Simulation summary

With r²SCAN, we obtain for Zr$_7$N$_8$ (Fm$\bar{3}$m) a volume of 12.7 Å³/atom.
With r2SCAN with the gap of HSE06, with independent particles, we obtain for SiTeS (P3$_2$21) a film's extinction coefficient k at 193 nm of 1.27 and a film's refractive index n at 193 nm of 2.10.
With r²SCAN, we obtain for the (10$\bar{1}$2) surface plane of VRuSi (P6$_3$/mmc) (remark: perhaps lowered by a distortion) a surface energy of 1.92 J/m2.
With Ziman's formula (on r2SCAN's electron-phonon coupling, with PBEsol's spin-orbit correction), we obtain for Th5Sn3B (P63/mcm) (spin-orbit: if heavy) a rise of the phonon-limited resistivity with temperature at 300 K in r2SCAN, with any correction for spin-orbit coupling of 0.352 % per K.
Calculations on rhombohedral perovskite LAO (temperature: 300, grain: 20) with Boltzmann equation in PET-MAD, on a structure that the potential relaxed and DFT didn't yield a mean lattice thermal conductivity in grains of 20 nm at 300 K by the Boltzmann equation in a learned potential of 7.59 W/(m K).
With r2SCAN+rVV10, we obtain for the (401) surface plane of LiGe$_2$Br$_5$ (C2/m) a surface energy of 0.16 J/m2.
Calculations on TiSnO$_4$ (Pbca) with TASK yield a theoretical band gap of 3.59 eV.
Calculations on the (001) surface plane of MgZrN$_2$ (I4$_1$/amd) with r²SCAN yield an ionization energy of 4.06 eV.
With r2SCAN+rVV10, for the best-conducting or the mean polarisation, we obtain for Zr$_2$TiS$_3$Br$_3$ (Pmmn) (wavelength: 633, thickness: 10) an energy of the lowest plasmon for the best-conducting or the mean polarisation of 2.01 eV.
With r²SCAN, we obtain for the (221) surface plane of PbW$_2$O$_6$ (Fm$\bar{3}$m) a work function of 4.07 eV.
Calculations on BaNd$_2$PdO$_5$ (P4/mbm) with r²SCAN yield a shear modulus of 60 GPa and a Young's modulus of 158 GPa.
With r²SCAN, we obtain for LuCuO$_2$ (R$\bar{3}$m) (temperature: 300) a lattice thermal conductivity along c at 300 K by the Boltzmann equation in r2SCAN of 22.08 W/(m K).
With r2SCAN+D4, with independent particles, we obtain for Sb$_8$Se$_3$ (R$\bar{3}$m) a film's extinction coefficient k at 248 nm of 2.42 and a film's refractive index n at 248 nm of 1.03.
Calculations on orthorhombic lithium titanyl phosphate with G₀W₀@r2SCAN yield a theoretical excess of the least direct gap over the band gap by G0W0, before the exciton of 0.04 eV.
With r²SCAN, we obtain for the (0001) surface plane of Zr$_2$O (P$\bar{3}$1m) a surface energy of 1.68 J/m2.
Calculations on CsBa5Ta4Nb2O18 (P-6m2) with r2SCAN, for the best-conducting or the mean polarisation (remark: above a zero of ε1 at 0.58 eV that is too damped to count) yield an energy of the lowest plasmon for the best-conducting or the mean polarisation of 13.25 eV.